First-principles data

At the LDA level, In2Au2Co (P3m1) (remark: doubtful: it includes the strain energy of another functional's geometry) shows a heat of formation of 0.0 eV atom⁻¹.
At the SevenNet-l3i5 (machine-learned potential) level, Co11Ir (P-62m) shows a C44 of 63.39 GPa, a ν_VRH of 0.303, an aggregate compressional wave velocity V_P of 5.017 km/s, a transverse wave speed c_T in a polycrystalline solid of 2.669 km/s and a Debye temperature from elastic wave velocities of 397.2 K.